An O atom (in C2CoNO3; bonded to N) of the adsorbed product of the step Co(CO)3(NO) → Co(CO)2(NO)* + CO on hydroxylated monoclinic HfO2 (-111) facet with 2.3 terminal OH and 2.3 μ-OH groups per nm² (coverage 0.76 × 10¹⁴ cm⁻²) was studied in r2SCAN ΔSCF on r2SCAN+rVV10 geometries (remark: not checked against measurements; the product may have lower forms), where its initial-state part of the O 1s shift (relative to O bonded to N in gaseous Co(CO)3(NO)) equals -0.72 eV.
A surface O atom (bonded to 3 La, and to Al of the adsorbate; 0.8 Å below the adsorbate-free surface's top heavy atom) beside the adsorbed product of the step O-AlMe2* + H2O → O-AlMe(OH)* + CH4 (earlier: AlMe3 monomer binds at O-H and loses Me as CH4) on hydroxylated h-La2O3(0001) with 10.0 OH nm⁻² (coverage 0.83 × 10¹⁴ cm⁻²) was studied in r2SCAN ΔSCF on r2SCAN+rVV10 geometries (remark: its lab check passed, but had no case like this; one of several forms of this termination; the surface is metastable, as it has a lower form; the substrate's O line converged slowly; the product may have lower forms), where its initial-state part of the O 1s shift (relative to the substrate's own line) equals 0.13 eV.
Within r2SCAN ΔSCF on r2SCAN+rVV10 geometries, an O atom (in C4H12NO3Si; bonded to O and Si) of the adsorbed product of the step O-SiMe2(NMe2)* + O3 → O-SiMe(NMe2)(OOOMe)* (earlier: SiMe2(NMe2)2 binds at O-H and loses NMe2 as HNMe2) on α-cristobalite SiO2 (101) with silanol number αOH = 4.9 nm⁻² (single silanols) (coverage 0.61 × 10¹⁴ cm⁻²) (remark: not checked against measurements; the product may have lower forms) is found to have an initial-state part of the O 1s shift (relative to O bonded to O in gaseous O3) of -1.97 eV.